{"compound": "RbCaMn2Br8", "space_group": "P-3", "method": "r2SCAN+U+rVV10", "theoretical Eg (insulating spin channel) [eV]": 4.69}
{"compound": "barium hafnium ruthenium oxide (Ba2HfRuO6)", "space_group": "Fm-3m", "method": "r2SCAN meta-GGA", "theoretical Eg (insulating spin channel) [eV]": 2.71}
{"compound": "MgMnPtO6", "space_group": "P-31c", "method": "r2SCAN meta-GGA", "theoretical Eg (insulating spin channel) [eV]": 1.38}
{"compound": "calcium cerium uranium nitride (Ca3Ce2UN6)", "space_group": "C2/m", "method": "r2SCAN meta-GGA", "theoretical Eg (insulating spin channel) [eV]": 0.60}
{"compound": "rubidium plutonium tantalum selenide (Rb3Pu3TaSe8)", "space_group": "R-3m", "method": "r2SCAN+rVV10", "theoretical Eg (insulating spin channel) [eV]": 2.25}
{"compound": "ytterbium vanadium oxide (YbVO3)", "space_group": "P-1", "method": "r2SCAN+U", "theoretical Eg (insulating spin channel) [eV]": 2.61}
{"compound": "KIrCl6", "space_group": "F-43m", "method": "r2SCAN+rVV10", "theoretical Eg (insulating spin channel) [eV]": 2.31}
{"compound": "thallium plutonium fluoride (TlPu2F8)", "space_group": "C2/m", "method": "r2SCAN+U", "theoretical Eg (insulating spin channel) [eV]": 4.65}